Simulation summary

| crystal | symmetry | functional | result |
|---|---|---|---|
| trigonal BeRe₂O₈ | P-3m1, trigonal | optB86b-vdW | formation energy -1.8 eV/atom |
| (01-18)-oriented rhombohedral ordered LiIn₀.₅Al₀.₅ surface | R-3m, rhombohedral | r2SCAN meta-GGA | surface energy γ 0.7 J/m2 |